Calculated properties

compound; space group; case; method; (2+/+) thermodynamic transition level above the valence band edge [eV]; (2+/+) thermodynamic transition level below the conduction band edge [eV]; (+/0) thermodynamic transition level above the valence band edge [eV]; (+/0) thermodynamic transition level below the conduction band edge [eV]; (0/-) thermodynamic transition level above the valence band edge [eV]; (0/-) thermodynamic transition level below the conduction band edge [eV]
LuY3O6; C2, monoclinic; vacancy on the oxygen sublattice, on the 4c site with fractional coordinates (0.14, 0.38, 0.26); r2SCAN with HSE06 band edges; 3.00; 2.59; 4.12; 1.48; 5.33; 0.27